Calculations on SrRuSi (P213, cubic) with HSE06 yield a theoretical band gap of 0.00 eV.

Calculations on Hf4Fe4Sn3Sb (P-43m, cubic) with r²SCAN yield a density of 9.88 g/cm³, a cohesive energy of 4.91 eV/atom and a states at Fermi level of 0.292 per eV per atom.

Calculations on a H interstitial defect (H_i) in SrBi2O4 (C2/m, monoclinic) with the study of a defect in DD-RSH-CAM (with r2SCAN+rVV10's lattice and size correction) yield a defect's acceptor level by DD-RSH-CAM, above the valence-band top of 4.24 eV, a defect's deepest level by DD-RSH-CAM, from the nearer band edge of 0.56 eV, an interstitial hydrogen's donor level below the conduction-band bottom, by DD-RSH-CAM of 0.56 eV and a formation energy of interstitial H⁺ at the valence-band top, from H2 gas, by DD-RSH-CAM of -2.88 eV.

Calculations on Ni on Cu's site in LiCu2PS4 (Pmn21) with the study of a defect (r2SCAN, along one configuration coordinate) yield a room-temperature width of the acceptor's emission band of 0.28 eV and a defect's Huang-Rhys factor of 5.8.